Simulation summary

When GeSc2Se2Te2 (space group I-4m2) is calculated with r²SCAN, the electron effective mass is 0.50 m₀.